Simulation summary

* CdSnF6 [R-3], Al substituting for Sn, 1 in 4: PBEsol+D3 (remark: doubtful: it includes the strain energy of another functional's geometry) substitution energy -1.16 eV